DFT results

gaseous Ga(NMe2)(OH)2
functional: PBE0-D3(BJ)
Ga-N distance (centre to ligand): 1.795 Å
Ga-O distance (centre to ligand): 1.777 Å
intrinsic atomic orbital charge on the central Ga: 1.19 e
Bader charge on the central Ga: 1.80 e

glassy InGaZnO₄, O atom (bonded to 2 Ga and 1 Zn; 3.88 Å from the defect) at interstitial H (charge -1; as a hydroxyl; nearest metals In at 2.4 Å, Zn at 2.5 Å, Ga at 2.6 Å, Zn at 2.9 Å and In at 3.0 Å)
functional: HSE06 on r2SCAN geometries
remark: such values missed their lab check; a learned potential made the glass; the structure isn't a minimum in HSE06; it may ionize in a larger cell; metals trap two of the electrons, and in HSE06 such forms are almost never as stable as charge +1
quadrupole coupling C_Q of ¹⁷O: 5.50 MHz

[TaF₃(OH)₂(H₂O)](aq) + HF(aq) = [TaF₄(OH)(H₂O)](aq) + H₂O
functional: r2SCAN-D4/SMD//B3LYP-D4 with no outer waters
remark: not checked against measurements, and ωB97M-V/SMD's mean absolute error on binding constants is 8.1 log units
log10 of the equilibrium constant at 25 °C: 8.9

CCN_ads → C2_ads + N_ads on silicon-terminated tetragonal WSi₂(112)
functional: rev-vdW-DF2
remark: not checked against measurements
reaction energy (each species adsorbed separately): 0.38 eV

alpha-aluminum(III) oxide, antimony-for-aluminum substitution, charge state +2
functional: GGA-PBEsol
distance from Sb to O (the 3 nearest O): 1.94 Å
stretching force constant between Sb and O (the 3 nearest O): 17.2 eV/Å²
distance from Sb to O (the 4th to 6th nearest O): 2.01 Å
stretching force constant between Sb and O (the 4th to 6th nearest O): 10.2 eV/Å²

dissociative ionization channel e⁻ + FNO₂ → FNO⁺ + O + 2e⁻ (gas phase, cation as an ion–neutral complex)
functional: r2SCAN-D4//ωB97X-D3(BJ)
remark: not checked against measurements
thermochemical threshold energy at 0 K: 15.51 eV

amorphous indium gallium oxide (1:2 In:Ga) with one O replaced by N, site: O, original neighbors: Ga 1.93 Å, Ga 1.95 Å, Ga 1.97 Å, In 2.15 Å, Fermi level: CBM, reference states: ½N₂ and ½O₂
functional: HSE
remark: a learned potential made the glass; not checked against measurements, and a related check on crystals missed; one site in one model; may include the glass's own relaxation
formation energy (charge -1): 3.98 eV

fivefold-coordinated site on ScF₃(100), reaction Sc(acac)2* + F* → Sc vacancy + ScF(acac)2(g) at a top Sc atom (originally bonded to 5 F), 1.62 nm^2 surface supercell
functional: r2SCAN+rVV10
remark: not checked against measurements; a state may be metastable; crowded by its periodic images; the vacancy's form may be peculiar to r2SCAN+rVV10
desorption energy of the etch product: 4.69 eV